DFT results

At the r2SCAN level, Al1 Au1 Mn1 (P4/mmm) shows a shortest Mn–Al bond length of 2.64 Å, a shortest Au–Al bond length of 2.72 Å and a shortest Mn–Au bond length of 2.83 Å. According to r²SCAN+rVV10, Br8 In3 K3 Pb1 (R3̄m) has a shortest Pb–Br bond length of 3.05 Å, a shortest K–Br bond length of 3.25 Å and a shortest In–Br bond length of 3.30 Å. According to r2SCAN, Mg8AgIn2 (P4/mmm) has a shortest Mg–Ag bond length of 2.78 Å, a shortest Mg–In bond length of 3.12 Å and a nearest-neighbour spacing d(Mg–Mg) of 3.12 Å. At the r2SCAN level, In1 K1 S4 Sc2 (P6̄m2) shows a shortest Sc–S bond length of 2.60 Å, a shortest K–S bond length of 3.13 Å and a shortest In–S bond length of 3.15 Å. According to r2SCAN, BaLaAu2 (Pmn21) has a shortest La–Au bond length of 3.11 Å and a shortest Ba–Au bond length of 3.35 Å. At the r2SCAN level, O8 Pu1 U1 Y2 (Pmmm) shows a shortest U–O bond length of 2.17 Å, a shortest Pu–O bond length of 2.30 Å and a shortest Y–O bond length of 2.31 Å. According to r²SCAN+rVV10, C₂₆H₂₀N₂ (C2) has a shortest C–H bond length of 1.08 Å, a shortest C–N bond length of 1.28 Å and a nearest-neighbour spacing d(C–C) of 1.38 Å. At the r2SCAN level, Sn3 Sr2 Zn1 (P6₃/mmc) shows a shortest Zn–Sn bond length of 2.66 Å, a nearest-neighbour spacing d(Sn–Sn) of 2.92 Å and a shortest Sr–Sn bond length of 3.38 Å. At the r2SCAN level, ordered ScGa₀.₂Al₀.₈ (P4/mmm) shows a shortest Sc–Ga bond length of 2.89 Å and a shortest Sc–Al bond length of 2.91 Å. According to r2SCAN, ordered SrMg₀.₈Zn₀.₂ (P4/mmm) has a shortest Sr–Zn bond length of 3.43 Å and a shortest Sr–Mg bond length of 3.61 Å. According to r2SCAN, Ge3 Ni1 Sm1 (Cmmm) has a shortest Ni–Ge bond length of 2.31 Å and a shortest Sm–Ge bond length of 3.09 Å. At the r2SCAN level, Ag3 Ga1 La1 (Cmcm) shows a shortest Ag–Ga bond length of 2.58 Å and a shortest La–Ag bond length of 3.23 Å. At the r²SCAN+rVV10 level, Er1 Sc2 Se6 Tl3 (C2/m) shows a shortest Sc–Se bond length of 2.72 Å, a shortest Er–Se bond length of 2.81 Å and a shortest Tl–Se bond length of 3.23 Å. At the r²SCAN+U level, Ba₅Mn₃O₁₂Cl apatite shows a shortest Mn–O bond length of 1.69 Å, a shortest Ba–O bond length of 2.59 Å and a shortest Ba–Cl bond length of 3.29 Å. According to r²SCAN+rVV10, Br1 I5 In6 (C2/m) has a shortest In–Br bond length of 3.21 Å and a shortest In–I bond length of 3.30 Å. According to r²SCAN+rVV10, Ce1 La2 Na3 S6 (C2/m) has a shortest Ce–S bond length of 2.86 Å, a shortest La–S bond length of 2.89 Å and a shortest Na–S bond length of 2.95 Å. According to r2SCAN, Ca3 Si4 (P6₃/m) has a nearest-neighbour spacing d(Si–Si) of 2.38 Å and a shortest Ca–Si bond length of 2.86 Å. At the r2SCAN level, FePt5Ga2 (Cmmm) shows a shortest Fe–Pt bond length of 2.58 Å and a shortest Pt–Ga bond length of 2.67 Å. According to r²SCAN+U+rVV10, Tl2AgMnBr6 (R-3) has a shortest Mn–Br bond length of 2.59 Å, a shortest Ag–Br bond length of 2.73 Å and a shortest Tl–Br bond length of 3.33 Å. At the r2SCAN level, Ni3 Si5 Sm2 (Ibam) shows a shortest Ni–Si bond length of 2.30 Å and a shortest Sm–Si bond length of 2.89 Å. At the r2SCAN level, Cu2 Er1 O2 Pu1 S2 (P4mm) shows a shortest Er–O bond length of 2.20 Å, a shortest Pu–O bond length of 2.31 Å and a shortest Cu–S bond length of 2.39 Å. According to r2SCAN, La5SnGe2 (I4/mcm) has a shortest La–Ge bond length of 3.07 Å and a shortest La–Sn bond length of 3.53 Å. According to r²SCAN+rVV10, Ba2 Bi1 Ca2 O1 Sb1 (I4mm) has a shortest Ca–O bond length of 2.45 Å, a shortest Ba–O bond length of 2.87 Å, a shortest Ca–Sb bond length of 3.31 Å and a shortest Ca–Bi bond length of 3.36 Å. At the r2SCAN level, MgNi2RuC (P4/mmm) shows a shortest Ni–C bond length of 1.90 Å, a shortest Ru–C bond length of 1.99 Å and a shortest Mg–Ru bond length of 2.69 Å.